DFT results

| Crystal | Method | Remark | Result |
|---|---|---|---|
| BAs(001) with a La5Si3 overlayer | r2SCAN with HSE06 band edges | this method failed its lab check | electron barrier height 1.13 eV; hole barrier height 0.63 eV |
| BeS(110) on polar orthorhombic ZrO2(100) | r2SCAN+rVV10 with HSE06 band edges | - | valence band discontinuity ΔE_v (positive if higher in the film) 1.86 eV; conduction band discontinuity ΔE_c (positive if higher in the film) 0.44 eV |
| I-42d ZnGeAs2(100) on I-42d ZnGeP2(100), fit 3 | r2SCAN+rVV10 with HSE06 band edges | not checked against measurements | valence band discontinuity ΔE_v (positive if higher in the film) 0.49 eV; conduction band discontinuity ΔE_c (positive if higher in the film) -0.36 eV |
| CoF2(100) on CdCl2(0001) | r2SCAN+rVV10 with HSE06 band edges | - | valence band discontinuity ΔE_v (positive if higher in the film) 1.13 eV; conduction band discontinuity ΔE_c (positive if higher in the film) 1.23 eV |
| Sc3Si5 on Si(110), with segregated Sb | DFT (r2SCAN) | - | interface energy per unit area 0.74 J/m2 |
| P-3m1 Ta2C(01-11) on P31c Si3N4(10-10) | r2SCAN+rVV10 with HSE06 band edges | this method failed a lab check: a barrier's change between two metals on one substrate | electron barrier height 3.43 eV; hole barrier height 2.71 eV |
| largely disordered La3Ir on amorphous ZrO2 with 7 O/nm² between them | r2SCAN with HSE06 band edges | a learned potential made the glass; doubtful | hole barrier height 4.402 eV |
| ZrO2–PtTa interface | DFT (r2SCAN) | a learned potential made the glass | vacuum work function of the separated metal slab 4.297 eV; unrelaxed work of adhesion 3.193 J/m2 |
| BaH2(011) deposited on cubic La2O3(110) | r2SCAN+rVV10 | - | ideal work of separation (W_sep) 0.75 J/m2; shortest film–substrate distance 2.35 angstrom; interfacial dipole 1.09 eV |
| Si(100) with a ZrSi2 overlayer, with La segregated at the interface | r2SCAN with HSE06 band edges | this method failed its lab check | electron barrier height 0.32 eV; hole barrier height 0.79 eV |
| Ta(100) deposited on Ba2ZnBi2(010) | r2SCAN+rVV10 | this method failed a lab check: work of separation | ideal work of separation (W_sep) 1.30 J/m2 |
| Zr5Si3(0001)/GaGeTe(0001) | r2SCAN+rVV10 with HSE06 band edges | this method failed a lab check: a barrier's change between two metals on one substrate | electron barrier height 0.91 eV; hole barrier height -0.10 eV |